Computed values

Ca2AsCl (P4/mmm) | PET-MAD-S 1.6 (machine-learned potential) | elastic stiffness c44 27.44 GPa | Poisson's ratio (Hill) 0.193 | speed of sound (longitudinal, polycrystalline) 5.375 km/s | polycrystalline transverse sound velocity 3.316 km/s | elastic Debye temperature θ$_D$ 368.6 K
BaSrPt (I4mm) | PET-MAD-S 1.6 (machine-learned potential) | elastic stiffness c44 7.52 GPa | Poisson's ratio (Hill) 0.284 | speed of sound (longitudinal, polycrystalline) 2.620 km/s | polycrystalline transverse sound velocity 1.438 km/s | elastic Debye temperature θ$_D$ 144.2 K
BaPdZnIn (R3m) | PET-OMAD-S (machine-learned potential) | elastic stiffness c44 10.59 GPa | Poisson's ratio (Hill) 0.358 | speed of sound (longitudinal, polycrystalline) 3.128 km/s | polycrystalline transverse sound velocity 1.471 km/s | elastic Debye temperature θ$_D$ 166.6 K
PtPb$_2$ (Fm-3m) | GGA-PBEsol | elastic stiffness c44 10.62 GPa | Poisson's ratio (Hill) 0.410 | speed of sound (longitudinal, polycrystalline) 2.801 km/s | polycrystalline transverse sound velocity 1.093 km/s | elastic Debye temperature θ$_D$ 126.1 K
Co$_2$TiSi$_2$ (I4/mmm) | PET-OMat-S (machine-learned potential) | elastic stiffness c44 70.11 GPa | Poisson's ratio (Hill) 0.312 | speed of sound (longitudinal, polycrystalline) 6.907 km/s | polycrystalline transverse sound velocity 3.607 km/s | elastic Debye temperature θ$_D$ 512.9 K
HfIn2Tl (I-4m2) | PET-OMat-S (machine-learned potential) | elastic stiffness c44 31.90 GPa | Poisson's ratio (Hill) 0.305 | speed of sound (longitudinal, polycrystalline) 3.186 km/s | polycrystalline transverse sound velocity 1.689 km/s | elastic Debye temperature θ$_D$ 196.4 K
NaSrInF$_6$ (P312) | GGA-PBEsol | elastic stiffness c44 33.65 GPa | Poisson's ratio (Hill) 0.318 | speed of sound (longitudinal, polycrystalline) 4.459 km/s | polycrystalline transverse sound velocity 2.304 km/s | elastic Debye temperature θ$_D$ 305.2 K
ScTaP (P4/nmm) | MACE-MPA-0 (machine-learned potential) | elastic stiffness c44 70.71 GPa | Poisson's ratio (Hill) 0.363